According to GW (G0W0 from HSE06), monoclinic Ag3K2CsC6 (C2/m) (keeping the RbK2Ag3C6 lattice) has a computed band-gap energy of 4.6 eV.
At the r2SCAN level, cubic plutonium dodecaboride (PuB12) (Fm-3m) (uniaxial strain ε = +2% along [001]) shows a computed band-gap energy of 0.0 eV.